Computed values

compound	symmetry	method	E_f [eV atom⁻¹]
PbAg₇P₃S₁₂	P2₁/c	r²SCAN-L	-0.29